Simulation summary

Sb in place of one Mo atom 0.7 Å below the stepped Mo(321) surface | BEEF-vdW on rescaled rev-vdW-DF2 geometries (remark: the same calculation in rev-vdW-DF2 missed its lab check on pure metals) | substitution energy (Sb taken from gaseous SbH3 minus 3/2 H2, Mo returned to solid Mo) -2.90 eV | segregation energy (from the like site 4.0 Å deep, negative if this site is favored) -2.40 eV
substitutional Rh on one Al site 4.7 Å below the Al-terminated θ-CuAl₂(001) surface | r2SCAN+rVV10 on rescaled rev-vdW-DF2 geometries (remark: the same calculation in rev-vdW-DF2 missed its lab check on pure metals) | substitution energy (Rh taken from solid Rh, Al returned to solid Al) -0.96 eV
Al in place of one Co atom 0.2 Å below the Al/Co-terminated CoAl(110) surface | rev-vdW-DF2 (remark: this method missed its lab check on pure metals) | substitution energy (Al taken from solid Al, Co returned to ferromagnetic solid Co) -0.09 eV | segregation energy (from the like site 4.1 Å deep, negative if this site is favored) -1.87 eV
Al/Ru-terminated RuAl(110) with one outermost Al atom replaced by Ge | r2SCAN+rVV10 on rescaled rev-vdW-DF2 geometries (remark: the same calculation in rev-vdW-DF2 missed its lab check on pure metals; the slab may have a lower magnetic state) | substitution energy (Ge taken from solid Ge, Al returned to solid Al) -0.07 eV | segregation energy (from the like site 4.2 Å deep, negative if this site is favored) -0.54 eV
substitutional Ru on the Ni site 4.4 Å below the Ni-terminated δ-Ni₂Si(100) surface, b < a < c setting | RPBE on rescaled rev-vdW-DF2 geometries (remark: the same calculation in rev-vdW-DF2 missed its lab check on pure metals; the clean slab may be magnetic) | substitution energy (Ru taken from solid Ru, Ni returned to ferromagnetic solid Ni) 0.19 eV
Si-terminated NbSi₂(101̄2) with one Si atom in the surface plane replaced by I, I displaced from the lattice site after relaxation | rev-vdW-DF2 (remark: this method missed its lab check on pure metals) | substitution energy (I taken from gaseous HI minus ½ H2, Si returned to solid Si) -1.27 eV | segregation energy (from the like site 4.1 Å deep, negative if this site is favored) -4.17 eV
F_Si defect 5.0 Å beneath the Ni/Si-terminated (010) surface of NiSi, b < a < c setting | r2SCAN+rVV10 on rescaled rev-vdW-DF2 geometries (remark: the same calculation in rev-vdW-DF2 missed its lab check on pure metals) | substitution energy (F taken from gaseous HF minus ½ H2, Si returned to solid Si) 2.67 eV
Al/Ir-terminated IrAl(110) with one outermost Al atom replaced by Zr | RPBE on rescaled rev-vdW-DF2 geometries (remark: the same calculation in rev-vdW-DF2 missed its lab check on pure metals) | substitution energy (Zr taken from solid Zr, Al returned to solid Al) -0.36 eV | segregation energy (from the like site 4.4 Å deep, negative if this site is favored) -1.02 eV
Hf in place of one Ni atom 4.2 Å below the Al/Ni-terminated NiAl(110) surface | rev-vdW-DF2 (remark: this method missed its lab check on pure metals) | substitution energy (Hf taken from solid Hf, Ni returned to ferromagnetic solid Ni) 2.48 eV
Zn in place of one Pt atom 4.0 Å below the Si-terminated PtSi(011) surface, axes b < a < c | r2SCAN+rVV10 on rescaled rev-vdW-DF2 geometries (remark: the same calculation in rev-vdW-DF2 missed its lab check on pure metals) | substitution energy (Zn taken from solid Zn, Pt returned to solid Pt) 2.22 eV
substitutional W at the Ti site 2.8 Å below the Si/Ti-terminated C54-TiSi₂(131) surface, c > b > a cell setting | RPBE on rescaled rev-vdW-DF2 geometries (remark: the same calculation in rev-vdW-DF2 missed its lab check on pure metals) | substitution energy (W taken from solid W, Ti returned to solid Ti) 0.59 eV | segregation energy (from the like site 4.6 Å deep, negative if this site is favored) 0.05 eV
W in place of one Al atom 1.1 Å below the Al-terminated Al3Ta(110) surface | BEEF-vdW on rescaled rev-vdW-DF2 geometries (remark: the same calculation in rev-vdW-DF2 missed its lab check on pure metals) | substitution energy (W taken from solid W, Al returned to solid Al) 1.35 eV | segregation energy (from the like site 4.0 Å deep, negative if this site is favored) -0.26 eV
Ru_Sc defect 0.2 Å beneath the Al/Sc-terminated (111) surface of Al₃Sc | rev-vdW-DF2 (remark: this method missed its lab check on pure metals) | substitution energy (Ru taken from solid Ru, Sc returned to solid Sc) 0.50 eV | segregation energy (from the like site 4.9 Å deep, negative if this site is favored) -1.12 eV
Rh(111) with one top-layer Rh atom replaced by Ti | r2SCAN+rVV10 on rescaled rev-vdW-DF2 geometries (remark: the same calculation in rev-vdW-DF2 missed its lab check on pure metals; the slab may have a lower magnetic state) | substitution energy (Ti taken from solid Ti, Rh returned to solid Rh) -2.39 eV | segregation energy (from the like site 4.3 Å deep, negative if this site is favored) 0.15 eV
Cl substituting for one Si atom at a depth of 3.0 Å in Si-terminated NiSi₂(111) | rev-vdW-DF2 (remark: this method missed its lab check on pure metals) | substitution energy (Cl taken from gaseous HCl minus ½ H2, Si returned to solid Si) 2.75 eV | segregation energy (from the like site 4.6 Å deep, negative if this site is favored) -0.09 eV
F in place of one Si atom 5.0 Å below the Si/Ti-terminated TiSi(210) surface, axes b < c < a, F relaxes off the site | BEEF-vdW on rescaled rev-vdW-DF2 geometries (remark: the same calculation in rev-vdW-DF2 missed its lab check on pure metals) | substitution energy (F taken from gaseous HF minus ½ H2, Si returned to solid Si) 1.56 eV